First-principles data

MgInBi (Pnma), neutral bismuth-on-indium antisite defect, 24-atom supercell, elemental reference states; r²SCAN+SOC (remark: doubtful: it includes the strain energy of another functional's geometry); formation enthalpy 0.5 eV
ZrMnZn4 (F-43m), neutral manganese-on-zinc antisite defect, 24 atoms/cell; HSE12; density of electronic states g(E) within roughly 0.4 eV on either side of the Fermi level 0.349 states/eV per atom; spin polarization ratio near the Fermi energy -58.52 %; M_tot per cell 9.371 μ_B; largest single-site spin moment (m_max) 4.153 μ_B
Cd2SiGeP3As (P1); GLLB-SC (remark: doubtful); electron effective mass m* 0.23 m₀
CaPt2GeSi (P4/nmm); PET-OMAD-S (machine-learned potential); E_f -0.9 eV per atom
Cd5S2Se3 (R3m), (11-20) slab, 4.2 Å thick film; r2SCAN meta-GGA; ionisation energy 6.1 eV
Ge3Si (Pmm2), (010) slab, 19.5 Å film with H-terminated surfaces; HSE06 hybrid DFT; computed bandgap 0.8 eV
KMnCl3 (potassium manganese chloride) (I4/mcm), oxygen-on-chlorine substitution (2-fold site), 1 of 24 replaced; PBEsol0; computed largest energy gap near the Fermi level 3.271 eV; computed energy of the lowest unoccupied state relative to the highest occupied state 3.271 eV; M_tot per cell 1 μ_B; largest single-site spin moment (m_max) 4.531 μ_B
W5Ta2Mo2 (Immm); r2SCAN meta-GGA; mean bond length at the Ta site for 8-fold coordination 2.789 Å
SrAg2Zn (R-3m), (11-20) slab, 6.8 Å thick film; r2SCAN meta-GGA; surface energy per unit area 0.8 J m⁻²
Ba3Sc2NbO9 (P-3m1), neutral H interstitial, 30-atom cell; HSEsol+SOC; density of electronic states g(E) within roughly 0.4 eV on either side of the Fermi level 0.335 states/eV per atom
HgPb2Br4 (C2/m), (001) surface, 14.4 Å film; HSE06 hybrid DFT; computed min. direct gap 2.849 eV
Be8Se5O3 (Cm); TASK; reciprocal of the direction-averaged inverse hole effective mass 0.555 m₀; median ħω of optical transitions 8.828 eV
MnCo8 (I4/mmm), (001) surface, 3.5 Å film; DFT (PBEsol) (remark: doubtful); density of electronic states g(E) within roughly 0.2 eV on either side of the Fermi level 1.132 states/eV per atom
Ag5InSn (C2/c), Hg substituting for In, 1 in 4; DFT-LDA (remark: doubtful: it includes the strain energy of another functional's geometry); substitution energy 0.2 eV
HfGe (Fm-3m), aluminum-on-germanium substitution, 1 of 16 replaced; r²SCAN+SOC (remark: doubtful: it includes the strain energy of another functional's geometry); substitution energy 1.7 eV
Ba2TiTaO6 (Fm-3m), tungsten-on-tantalum substitution, 1 of 4 replaced; DFT-LDA (remark: doubtful: it includes the strain energy of another functional's geometry); substitution energy 2.5 eV
CaScAu4 (P4/mmm), (110) slab, 10.1 Å thick film; HSE06 hybrid DFT (remark: doubtful: it includes the strain energy of another functional's geometry); surface energy per unit area 0.8 J m⁻²
Hf3ZrAu4In2 (Amm2); r2SCAN meta-GGA; B0 143 GPa
ScTeS (Cmcm), chlorine-on-tellurium substitution, 1 of 12 replaced; PET-OMat-S (machine-learned potential); substitution energy -2.0 eV
Mg4IrPtSi2 (P-6m2), neutral Pt vacancy, 32-atom cell; r2SCAN meta-GGA; average outward relaxation of the first-neighbor shell around the defect -0.004 Å; maximum displacement of a host atom from its unrelaxed position 0.032 Å
HfNi2As2 (P-3m1), neutral hafnium-on-nickel antisite defect, 30-atom supercell, elemental reference states; PET-OMat-S (machine-learned potential); formation enthalpy 0.3 eV
FeCu2Al4 (I4/mmm), (101) slab, 7.6 Å thick film; HSE06 hybrid DFT (remark: doubtful: it includes the strain energy of another functional's geometry); surface energy per unit area 1.7 J m⁻²
BaMgBiF (P4/nmm), (100) slab, 7.0 Å thick film; DFT (PBEsol); electron affinity 2.8 eV
HgTl (Pm-3m), (110) surface, 5.3 Å film; r2SCAN meta-GGA; work function Φ 3.8 eV
MnAgIn2Te4 (I-42m); PBEsol+DMFT; largest local d moment surviving at long times in the paramagnet 3.931 μ_B; maximum instantaneous local moment of a d shell 3.996 μ_B
TaCoSi (Pnma), neutral vacancy on the tantalum sublattice, 24-atom supercell, elemental reference states; r2SCAN meta-GGA; formation enthalpy 3.8 eV
KH4F5 (I41/a), selenium-on-fluorine substitution (3-fold site), 1 of 20 replaced; HSE06 hybrid DFT; computed largest energy gap near the Fermi level 3.637 eV; computed energy of the lowest unoccupied state relative to the highest occupied state 2.000 eV; M_tot per cell 1 μ_B
RbK3Na2Li2Te4 (Fmm2); HSE06 hybrid DFT; mixing enthalpy with respect to P-4m2 K2NaLiTe2 and P-4m2 Rb2NaLiTe2 2.013 meV atom⁻¹
PtBiS (P213), (001) slab, 12.6 Å thick film; HSEsol+SOC (remark: doubtful: it includes the strain energy of another functional's geometry); surface energy per unit area 0.4 J m⁻²
Cs3RbBi4H4 (P1); DFT (PBEsol); volume 34 Å3/atom
TiNb5Al2C4 (P3m1), tin-on-niobium substitution (site 2 of 5), 1 of 20 replaced; r2SCAN meta-GGA; density of electronic states g(E) within roughly 0.4 eV on either side of the Fermi level 0.331 states/eV per atom
ScCr2AlS6 (R3); TM; largest single-site spin moment (m_max) 2.900 μ_B